Computed values

Task: estimate the derived from HSE06, and from the study of doping limits (r2SCAN+rVV10, against HSE06's band edges) result for MgGaAlTe4 (space group #82).
Answer: width of the Fermi-level window between the doping limits 0.84 eV

Task: estimate the derived from HSE06, and from the study of doping limits (r2SCAN, against HSE06's band edges) result for LiMgBeSi2B11 (space group #36).
Answer: width of the Fermi-level window between the doping limits 0.08 eV

Task: estimate the derived from HSE06, and from the study of doping limits (r2SCAN+rVV10, against HSE06's band edges) result for Mg2GaSbN4 (space group #7).
Answer: width of the Fermi-level window between the doping limits 1.04 eV

Q: What does derived from HSE06, and from the study of doping limits (r2SCAN, against HSE06's band edges) give for CsGe (space group #218)?
A: The width of the Fermi-level window between the doping limits is 1.82 eV.

Task: estimate the derived from HSE06, and from the study of doping limits (r2SCAN+rVV10, against HSE06's band edges) result for Mg8ZnSe9 (space group #156).
Answer: width of the Fermi-level window between the doping limits 1.60 eV

Task: estimate the derived from HSE06, and from the study of doping limits (r2SCAN, against HSE06's band edges) result for SrHgS2 (space group #62).
Answer: width of the Fermi-level window between the doping limits 1.99 eV

Q: What does derived from HSE06, and from the study of doping limits (r2SCAN, against HSE06's band edges) give for ordered ZnZr0.5Ti0.5N2 (space group #7)?
A: The width of the Fermi-level window between the doping limits is 0.60 eV.

Q: What does derived from HSE06, and from the study of doping limits (r2SCAN+rVV10, against HSE06's band edges) give for MgGeSb2 (space group I-42d)?
A: The width of the Fermi-level window between the doping limits is 0.96 eV.

Task: estimate the derived from HSE06, and from the study of doping limits (r2SCAN, against HSE06's band edges) result for ordered Mg0.75Zn0.25In0.25Ga1.75Te4 (space group #81).
Answer: width of the Fermi-level window between the doping limits 0.61 eV

Q: What does derived from HSE06, and from the study of doping limits (r2SCAN, against HSE06's band edges) give for HgSc2HfS6 (space group #12)?
A: The width of the Fermi-level window between the doping limits is 0.54 eV.

Q: What does derived from HSE06, and from the study of doping limits (r2SCAN+rVV10, against HSE06's band edges) give for NaCaGeTeSe2 (space group C2/m)?
A: The width of the Fermi-level window between the doping limits is 0.33 eV.

Q: What does derived from HSE06, and from the study of doping limits (r2SCAN, against HSE06's band edges) give for NaLiMg2Zn2Al2Te8 (space group P-4)?
A: The width of the Fermi-level window between the doping limits is 0.79 eV.